DFT results

Compound	Symmetry	Functional	Calculated bandgap energy [eV]
LaLu5WO12	P1	HSE12+SOC	4.74